{"formula": "unsupported (100) nanosheet of 2 cation layers taken from the Pbcn polymorph of SnO2 (isostructural with α-PbO2)", "case": "indexed with a = 4.7 Å, b = 5.7 Å, c = 5.2 Å, no adsorbates", "xc": "HSE06 on r2SCAN+rVV10 geometries", "remark": "not checked against measurements", "surface energy σ (mean of both faces) [J m⁻²]": 1.69, "relative energy E_rel (bulk P42/mnm rutile = 0) [meV per cation]": 1641.9, "excess energy of the underlying bulk polymorph over bulk rutile (P42/mnm) [meV per cation]": 59.1, "absolute difference in E_vac between the top and bottom surfaces [eV]": 0.00}
{"formula": "slab model of the tetragonal HfO2 (100) surface (P42/nmc, free-standing, 8 cation layers)", "case": "bare surfaces, 2 × 1 lateral supercell, indices for lattice parameters 3.6, 3.6 and 5.2 Å", "xc": "r2SCAN+rVV10", "remark": "not checked against measurements; it may have no barrier to the lower form; only metastable", "surface energy σ (mean of both faces) [J m⁻²]": 2.08, "energy with respect to the bulk monoclinic (P21/c) phase [meV per cation]": 724.6, "E_rel with respect to the lowest minimum located for this film [meV per cation]": 126, "absolute difference in E_vac between the top and bottom surfaces [eV]": 1.60}
{"formula": "a free-standing (011) film of 8 cation layers cut from monoclinic (P21/c) Hf0.5Zr0.5O2", "case": "Hf and Zr in alternate planes, with 1 × (3 O replaced by 2 N) on each face per 38 Å² cell", "xc": "r2SCAN on r2SCAN+rVV10 geometries", "remark": "not checked against measurements", "surface energy σ (mean of both faces, relative to the crystal and free NH3 and H2O at 0 K) [J m⁻²]": 3.73, "E_rel w.r.t. bulk monoclinic P21/c, NH3(g) and H2O(g) at 0 K [meV per cation]": 1093.1, "energy of the substituted film plus released H2O minus that of the bare film plus consumed NH3, per 3 O replaced by 2 N [eV]": 4.835, "absolute difference in E_vac between the top and bottom surfaces [eV]": 0.04}
{"formula": "freestanding anatase (I41/amd) TiO2 (101) slab with 4 cation layers", "case": "2×1 slab, both faces treated alike, 1 × (2 N substituting 3 O) per face, per 39 Å² cell", "xc": "r2SCAN on r2SCAN+rVV10 geometries", "remark": "not checked against measurements", "surface energy σ (mean of both faces, relative to the crystal and free NH3 and H2O at 0 K) [J m⁻²]": 2.76, "energy of the substituted film plus released H2O minus that of the bare film plus consumed NH3, per 3 O replaced by 2 N [eV]": 5.047, "absolute difference in E_vac between the top and bottom surfaces [eV]": 0.00}
{"formula": "slab model of the tetragonal ZrO2 (112) surface (P42/nmc, free-standing, 8 cation layers)", "case": "Miller indices referred to a 3.6 × 3.6 × 5.2 Å cell, NH substituted for O, 1 per 37 Å² surface cell on each side", "xc": "r2SCAN on r2SCAN+rVV10 geometries", "remark": "not checked against measurements", "surface energy σ (mean of both faces, relative to the crystal and free NH3 and H2O at 0 K) [J m⁻²]": 2.08, "E_rel w.r.t. bulk monoclinic P21/c, NH3(g) and H2O(g) at 0 K [meV per cation]": 678.7}
{"formula": "free-standing α-Al2O3(10-10) slab (corundum, R-3c) with 12 cation layers", "case": "indexed with a = 4.8 Å, b = 4.8 Å, c = 13.0 Å, 2 × (3 O → 2 N) per face per 62 Å² cell", "xc": "r2SCAN on r2SCAN+rVV10 geometries", "remark": "not checked against measurements", "surface energy σ (mean of both faces, relative to the crystal and free NH3 and H2O at 0 K) [J m⁻²]": 5.61, "energy of formation from bulk α-phase (corundum, R-3c), free NH3 and free H2O at 0 K [meV per cation]": 898.5, "energy of the substituted film plus released H2O minus that of the bare film plus consumed NH3, per 3 O replaced by 2 N [eV]": 6.170, "absolute difference in E_vac between the top and bottom surfaces [eV]": 0.00}
{"formula": "tungsten (W)", "sg": "Im-3m, #229", "case": "(322) slab, vicinal to (211), no surface reconstruction", "xc": "r2SCAN+rVV10 on rescaled PBEsol geometries", "remark": "not checked against measurements; run without spin, though a magnetic state lies lower", "surface energy σ [J m⁻²]": 4.23, "experiment": "W (Im-3m): mean surface energy 2.9 J/m²"}
{"formula": "a free-standing (10-10) film of 9 cation layers cut from α (corundum, R-3c) Ga2O3", "case": "indexed on a 5.0 × 5.0 × 13.4 Å cell, bare", "xc": "r2SCAN on r2SCAN+rVV10 geometries", "remark": "not checked against measurements", "surface energy σ (mean of both faces) [J m⁻²]": 1.77, "relative energy referenced to the β (C2/m) bulk phase [meV per cation]": 440.1, "energy of the parent crystal relative to bulk β (C2/m) [meV per cation]": 28.6, "absolute difference in E_vac between the top and bottom surfaces [eV]": 0.02}
{"formula": "self-supporting (110) sphalerite-type ZnO film (F-43m) containing 10 cation layers", "case": "2×2 slab with HF adsorbed on both sides, 3 per 58 Å² on each, indexed to a 4.5 × 4.5 × 4.5 Å cell", "xc": "PBEsol on r2SCAN+rVV10 geometries", "remark": "not checked against measurements", "surface energy σ (mean of both faces, relative to the crystal and free HF at 0 K) [J m⁻²]": -0.22, "ΔE vs. bulk WZ (P63mc) + free HF at 0 K [meV per cation]": -27.0, "ΔE_parent−wz with bulk wurtzite (P63mc) as reference [meV per cation]": 13.9, "energy of adsorption on the initially bare film, per HF (negative when energetically favoured) [eV]": -1.532}
{"formula": "nickel (Ni)", "sg": "Fm-3m, #225", "case": "(401) slab, vicinal to (100), no surface reconstruction", "xc": "RPBE on rescaled PBEsol geometries", "remark": "not checked against measurements", "surface energy σ [J m⁻²]": 2.10, "experiment": "Ni (Fm-3m): mean surface energy 2.28 J/m² (solid-vapor surface)"}